crystal  system  method  remark  transition level above valence band of Si0.75Ge0.25 (0/-1) [eV]
Ge monovacancy in the vicinity of the Si0.75Ge0.25(001)/SiO2 interface with Si0.75Ge0.25 epitaxially strained to Si  Si0.75Ge0.25 side of interface 1, d = 2.1 Å, NN = 1 Ge + 3 Si  HISS  one site in one model; a metastable level in HSE06; the defect moves or rebonds away from this site; includes a wider rearrangement of the stack; a lower state of another sort isn't counted; the same calculation in HSE06 missed its lab check  1.09